Computed values

crystal & system & method & remark & calculated energy band gap (counting any defect levels) [eV] \\
\hline
layered hexagonal (held flat) AlN with Ca on 4.17% of the cation sites and Ta on 2.08% of the cation sites & stress-free, one quasi-random Al45Ca2TaN48 cell & DFT-r2SCAN & the same calculation in HSE06 missed its lab check & 2.50 \\